Crystal  Space group  Functional  Effective density of valence states at 300 K [per cm³]  Distance to the next valence band of its spin [eV]  Distance to the valence top of the other spin [eV]
Cr1 Li2 O8 P2  Cc  r2SCAN+U  2.2e+20  0.00  0.61